crystal; case; functional; remark; result
surface reaction CH3CH2CH2_ads → CH3CH2CH_ads + H_ads on single-crystal Ir(111); -; rev-vdW-DF2; not checked against measurements; ΔE of reaction with adsorbates at infinite separation -0.23 eV
amorphous Ta2O5 with 4.7 OH per 100 Å² of surface; "reaction O-H* + MoO2Cl2 → O-MoOCl2(OH)* at a full inhibitor layer of aniline (bound by aniline + OH* → C6H6N* + H2O; 3.9 per nm²), less one molecule per cell,, slab cell with a surface area of 1.27 nm²"; r2SCAN+rVV10; "not checked against measurements; one patch of a glass that a learned potential made; the slab has a lower form"; final-state energy with products adsorbed, relative to reactants at infinite separation -0.85 eV
surface reaction CH3CH2CH3_ads → CH3CH2CH2_ads + H_ads on single-crystal Mo(321); -; RPBE//rev-vdW-DF2; not checked against measurements; ΔE of reaction with adsorbates at infinite separation -0.76 eV
Mo(NH2)F2* → Mo(HF)(NH)F* on the Mo/N-terminated β-Mo2N(001) surface; -; r2SCAN+rVV10//rev-vdW-DF2; this method puts whole depositions too far uphill; ΔE of reaction with adsorbates at infinite separation 1.45 eV